Calculated properties

- rutile GeO2 [P42/mnm], Rh_Ge, charge 0, spin 1/2, about D2h symmetry, nucleus: Ge with 6 O at 1.88 to 1.91 Å, 3.44 Å from the atom with the most spin, mean of 4 alike: DD-PBE0 on HSE06 geometries (remark: the isotropic part lacks core polarization) isotropic ⁷³Ge hyperfine coupling a 0.52 MHz, axial ⁷³Ge hyperfine coupling b (A∥ = a + 2b) -0.04 MHz
- diamond-cubic Ge [Fd-3m], Ga_Ge–v_Ge center, at the measured lattice, charge -2, spin 1/2, about Cs symmetry, nucleus: Ge with 4 Ge at 2.45 to 2.47 Å, 4.3 Å from the atom with the most spin, mean of 2 alike: HSE06 (remark: probably depends on the cell's size; sensitive to the k-mesh; the isotropic part lacks core polarization) isotropic ⁷³Ge hyperfine coupling a -7.05 MHz, axial ⁷³Ge hyperfine coupling b (A∥ = a + 2b) -2.11 MHz
- zincblende Si0.5Ge0.5 [F-43m], Pd_Si, an ordered alloy, charge -1, spin 1/2, about C1 symmetry, nucleus: Ge with 3 Si at 2.36 to 2.40 Å and 1 Pd at 2.39 Å, 2.39 Å from the atom with the most spin: PBEsol on HSE06 geometries (remark: not the lowest state that a search found; the ground state is unsure; sensitive to the k-mesh; rough, as it's sensitive to the k-mesh; the isotropic part lacks core polarization) isotropic ⁷³Ge hyperfine coupling a -12.6 MHz, axial ⁷³Ge hyperfine coupling b (A∥ = a + 2b) -2.88 MHz
- beta-Ga2O3 [C2/m], Ge_Ga–Mg_Ga center, charge +1, spin 1/2, on the Ga site with 4 O at a mean 1.84 Å and the Ga site with 6 O at a mean 2.00 Å, about C1 symmetry, nucleus: Ge with 4 O at 1.73 to 1.77 Å, part of the defect, 3.71 Å from the atom with the most spin: r2SCAN on HSE06 geometries (remark: the isotropic part lacks core polarization) isotropic ⁷³Ge hyperfine coupling a 0.38 MHz, axial ⁷³Ge hyperfine coupling b (A∥ = a + 2b) -0.05 MHz